Calculated properties

gaseous [MgPh2]2 was studied in PBE0-D3(BJ), where its shortest center-to-ligand Mg-C distance equals 2.079 Å, its longest magnesium-carbon distance from centre to ligand equals 2.291 Å, its IAO partial charge of the central Mg atom equals 1.45 e, its net atomic charge of the central magnesium atom by Bader partitioning equals 1.62 e and its through-space distance between the two central atoms equals 2.847 Å.
Within PBE0-D3(BJ), gaseous MgCp2(py) (py: pyridine) is found to have a shortest center-to-ligand Mg-C distance of 2.380 Å, a longest magnesium-carbon distance from centre to ligand of 2.470 Å, a r(Mg-N) between the central atom and the ligand of 2.209 Å, an IAO partial charge of the central Mg atom of 1.74 e and a net atomic charge of the central magnesium atom by Bader partitioning of 1.73 e.
gaseous Mg(allyl)⁻ (singlet, anion of: (allyl)magnesium) was studied in ωB97X-D3(BJ), where its shortest distance from the central magnesium atom to a ligand carbon atom equals 2.698 Å and its longest centre–ligand distance r_max(Mg–C) equals 2.751 Å.
gaseous Mg(allyl)2 was studied in PBE0-D3(BJ), where its shortest center-to-ligand Mg-C distance equals 2.221 Å, its longest magnesium-carbon distance from centre to ligand equals 2.309 Å, its IAO partial charge of the central Mg atom equals 1.73 e and its net atomic charge of the central magnesium atom by Bader partitioning equals 1.68 e.
Within ωB97X-D3(BJ), gaseous MgMe2⁺ (doublet, cation of: dimethylmagnesium) is found to have a shortest distance from the central magnesium atom to a ligand carbon atom of 2.126 Å, a longest centre–ligand distance r_max(Mg–C) of 2.213 Å and a carbon–magnesium–carbon angle of 179 degrees.
gaseous Mg(iPrCp)2 was studied in PBE0-D3(BJ), where its shortest center-to-ligand Mg-C distance equals 2.314 Å, its longest magnesium-carbon distance from centre to ligand equals 2.337 Å, its IAO partial charge of the central Mg atom equals 1.79 e and its net atomic charge of the central magnesium atom by Bader partitioning equals 1.71 e.
Within PBE0-D3(BJ), gaseous MgCp(NEt2) is found to have a shortest center-to-ligand Mg-C distance of 2.313 Å, a longest magnesium-carbon distance from centre to ligand of 2.316 Å, a r(Mg-N) between the central atom and the ligand of 1.910 Å, an IAO partial charge of the central Mg atom of 1.67 e and a net atomic charge of the central magnesium atom by Bader partitioning of 1.69 e.